DFT results

ordered Ge1.5Si1.5N4 (Imm2), neutral nitrogen monovacancy (V_N) (site 2 of 4), 28-atom cell, from the pure elements
functional: DFT-LDA
defect formation energy: 3.60 eV

LiAlH4 (Cmm2), neutral H vacancy (site 1 of 2), under +0.75% of biaxial strain in the (110) plane, 48-atom cell, from the pure elements
functional: vdW-DF
remark: doubtful: it includes the strain energy of another functional's geometry
defect formation energy: 1.99 eV

SnO, neutral tin monovacancy (V_Sn) in a sheet, 36-atom cell, O-rich
functional: DFT-LDA
defect formation energy: 0.65 eV

SnPbSeTe (R3m), neutral lead monovacancy (V_Pb), 28-atom cell, from the pure elements
functional: DFT (PBE)
defect formation energy: 1.48 eV

ordered Sn0.5Si0.5C (P-4m2), neutral tin antisite on the silicon site (Sn_Si), 32-atom cell, from the pure elements
functional: PET-OMat-S (machine-learned potential)
defect formation energy: 1.86 eV

ordered Zr0.75Ti0.25O2 (I-42m), neutral titanium self-interstitial (Ti_i), 24-atom cell, from the pure elements
functional: r2SCAN meta-GGA
remark: doubtful: it includes the strain energy of another functional's geometry
defect formation energy: 1.56 eV

Zn3Cd2MgO6 (C2), neutral cadmium self-interstitial (Cd_i), 36-atom cell, from the pure elements
functional: r²SCAN+rVV10
remark: doubtful: it includes the strain energy of another functional's geometry
defect formation energy: 1.87 eV

Ga2SrH2 (P-3m1), neutral strontium monovacancy (V_Sr), 30-atom cell, from the pure elements
functional: PET-MAD-S 1.6 (machine-learned potential)
defect formation energy: 3.41 eV